Simulation summary

1. Zn₂Ga₃AlO₈ (R-3m), biaxial ε∥ = +3%, (0001) plane: SevenNet-l3i5 (machine-learned potential) average volume per atom 11.0 Å³/atom